CrNbCN in R3m, #160
functional: DFT (PBE)
electronic DOS in a window of about ±0.2 eV centered on the Fermi energy: 0.274 states/eV per atom
average Fermi velocity: 4.425 10⁵ m/s
spin polarisation of the electronic states near the Fermi level: -32.16 %
largest on-site spin moment: 2.200 μ_B

VWSi₂ in Pmmm, #47
functional: AM05
electronic DOS in a window of about ±0.2 eV centered on the Fermi energy: 0.653 states/eV per atom
average Fermi velocity: 5.203 10⁵ m/s

ordered FeS₀.₂₅Te₀.₇₅ in Pmm2, #25, -1% (100) biaxial strain
functional: DFT (PBEsol)
electronic DOS in a window of about ±0.2 eV centered on the Fermi energy: 0.720 states/eV per atom
spin polarisation of the electronic states near the Fermi level: -16.74 %
largest on-site spin moment: 1.978 μ_B
energy difference ΔE with respect to the unstrained lattice: 0.756 meV atom⁻¹
⟨σ∥⟩ (tension positive): -0.537 GPa

Ag3Cu2NiSn2 in Amm2, -0.75% biaxial strain in the (010) plane
functional: DFT (PBEsol)
electronic DOS in a window of about ±0.2 eV centered on the Fermi energy: 0.412 states/eV per atom
energy difference ΔE with respect to the unstrained lattice: 0.789 meV atom⁻¹
⟨σ∥⟩ (tension positive): -1.007 GPa

ReWS₄ in Pm, #6
functional: DFT (LDA)
electronic DOS in a window of about ±0.2 eV centered on the Fermi energy: 0.447 states/eV per atom

CoAuZn₃ in P3m1, #156
functional: DFT (r2SCAN)
electronic DOS in a window of about ±0.2 eV centered on the Fermi energy: 0.580 states/eV per atom

Pd3NiGe2Si2 in Pm, -1% biaxial strain in the (001) plane
functional: DFT (PBE)
electronic DOS in a window of about ±0.2 eV centered on the Fermi energy: 0.278 states/eV per atom
energy difference ΔE with respect to the unstrained lattice: 1.914 meV atom⁻¹
⟨σ∥⟩ (tension positive): -1.953 GPa

CoFe in P4/mmm, #123
functional: DFT (PBEsol)
electronic DOS in a window of about ±0.2 eV centered on the Fermi energy: 1.115 states/eV per atom
spin polarisation of the electronic states near the Fermi level: -42.01 %
largest on-site spin moment: 2.312 μ_B
measured: CoFe (Pm-3m): ordered moment 2.9 μB (for Fe, ordered alloy, neutron diffraction and magnetometer)

InBP₂ in R3m, #160, -3.6% (0001) biaxial strain
functional: DFT (PBEsol)
electronic DOS in a window of about ±0.2 eV centered on the Fermi energy: 0.226 states/eV per atom
average Fermi velocity: 4.648 10⁵ m/s

TaWC₂ in R3̄m, #166
functional: DFT (PBE)
electronic DOS in a window of about ±0.2 eV centered on the Fermi energy: 0.388 states/eV per atom
average Fermi velocity: 7.251 10⁵ m/s

V₂AuGa in P4/mmm, #123
functional: DFT (PBEsol)
remark: doubtful
electronic DOS in a window of about ±0.2 eV centered on the Fermi energy: 0.893 states/eV per atom
average Fermi velocity: 2.477 10⁵ m/s

SnSeTe in P3m1
functional: DFT (LDA)
electronic DOS in a window of about ±0.2 eV centered on the Fermi energy: 0.491 states/eV per atom
average Fermi velocity: 5.982 10⁵ m/s

hcp Pd in P6₃/mmc, #194
functional: PW91
electronic DOS in a window of about ±0.2 eV centered on the Fermi energy: 2.468 states/eV per atom
average Fermi velocity: 2.252 10⁵ m/s
GH: 38.72 GPa
Young's modulus (Voigt–Reuss–Hill average): 107.8 GPa
Hill-averaged Poisson ratio: 0.392
longitudinal acoustic velocity (polycrystalline average): 4.345 km/s
measured: Pd (Fm-3m): longitudinal speed of sound 4.57 km/s (ultrasonic); Pd (fcc, Fm-3m): shear modulus 43.6 GPa (298 K, annealed), Young's modulus 112 GPa (298 K), Poisson's ratio 0.394

EuZnAlP2 in P21/m, +2.25% uniaxial strain along [010], other dimensions held
functional: DFT (PBE)
remark: doubtful
electronic DOS in a window of about ±0.2 eV centered on the Fermi energy: 0.306 states/eV per atom
spin polarisation of the electronic states near the Fermi level: 19.18 %
energy difference ΔE with respect to the unstrained lattice: 2.881 meV atom⁻¹

CoNi₂Si₆ in Immm, #71, +0.75% (001) biaxial strain
functional: DFT (PBEsol)
electronic DOS in a window of about ±0.2 eV centered on the Fermi energy: 0.152 states/eV per atom
energy difference ΔE with respect to the unstrained lattice: 1.431 meV atom⁻¹
⟨σ∥⟩ (tension positive): 2.511 GPa

Cu₂TlSe₂ in I4/mmm, #139, -1.2% (100) biaxial strain
functional: r2SCAN+rVV10
electronic DOS in a window of about ±0.2 eV centered on the Fermi energy: 0.457 states/eV per atom

Ba₂SiVS₆ in P3̄m1, #164
functional: DFT (PBEsol)
electronic DOS in a window of about ±0.2 eV centered on the Fermi energy: 0.375 states/eV per atom
spin polarisation of the electronic states near the Fermi level: 97.26 %
largest on-site spin moment: 0.978 μ_B

η2-AlCu in C2/m, #12
functional: WC
electronic DOS in a window of about ±0.2 eV centered on the Fermi energy: 0.204 states/eV per atom

HfPtSe₂Te₂ in Pm, #6, -4.5% (100) biaxial strain
functional: r2SCAN+rVV10
electronic DOS in a window of about ±0.2 eV centered on the Fermi energy: 0.290 states/eV per atom

La₂FeAlO₆ in P4/mmm, #123
functional: DFT (PBE)
electronic DOS in a window of about ±0.2 eV centered on the Fermi energy: 0.258 states/eV per atom
spin polarisation of the electronic states near the Fermi level: -57.64 %

Pt₂Si₃ in P6₃/mmc, #194, -1.6% (0001) biaxial strain
functional: DFT (PBE)
electronic DOS in a window of about ±0.2 eV centered on the Fermi energy: 0.305 states/eV per atom
energy difference ΔE with respect to the unstrained lattice: 8.521 meV atom⁻¹
⟨σ∥⟩ (tension positive): -5.323 GPa

TiW₄Ru₅ in P4/mmm, #123, +2.4% (001) biaxial strain
functional: WC
electronic DOS in a window of about ±0.2 eV centered on the Fermi energy: 0.908 states/eV per atom

α-MnS in Fm3̄m, #225
functional: PBE+U
remark: not the ground state
electronic DOS in a window of about ±0.2 eV centered on the Fermi energy: 0.064 states/eV per atom
spin polarisation of the electronic states near the Fermi level: 26.64 %
largest on-site spin moment: 4.427 μ_B
measured: ordered moment 5 μB (α, for Mn, 4.2 K)

CsCl-type YCu, under 1 GPa pressure
functional: DFT (PBE)
electronic DOS in a window of about ±0.2 eV centered on the Fermi energy: 0.578 states/eV per atom
average Fermi velocity: 5.903 10⁵ m/s

Nb₂SSe₂Te in P3m1, #156
functional: PBE+D3(BJ)
electronic DOS in a window of about ±0.2 eV centered on the Fermi energy: 0.966 states/eV per atom

Cd₂Sn in P6₃/mmc, #194, under 6 GPa pressure
functional: DFT (PBE)
electronic DOS in a window of about ±0.2 eV centered on the Fermi energy: 0.425 states/eV per atom

YCl in Pm3̄m, #221
functional: r2SCAN+rVV10
electronic DOS in a window of about ±0.2 eV centered on the Fermi energy: 0.330 states/eV per atom
average Fermi velocity: 8.912 10⁵ m/s
relative energy E_rel (reference: R3̄m structure): 513.6 meV atom⁻¹

TaMoSSe₃ in P3m1, #156, -2% (0001) biaxial strain
functional: DFT (LDA)
electronic DOS in a window of about ±0.2 eV centered on the Fermi energy: 0.448 states/eV per atom

fcc ScH₂
functional: DFT (PBEsol)
electronic DOS in a window of about ±0.2 eV centered on the Fermi energy: 0.233 states/eV per atom
average Fermi velocity: 5.664 10⁵ m/s

TaNb₂C₃ in Immm, #71, lattice fixed to that of TaNb₂N₃
functional: DFT (PBE)
electronic DOS in a window of about ±0.2 eV centered on the Fermi energy: 0.327 states/eV per atom

TiSnS₄, nanosheet
functional: DFT (LDA)
electronic DOS in a window of about ±0.2 eV centered on the Fermi energy: 0.162 states/eV per atom

hcp Fe
functional: DFT (PBE)
electronic DOS in a window of about ±0.2 eV centered on the Fermi energy: 1.182 states/eV per atom
average Fermi velocity: 3.688 10⁵ m/s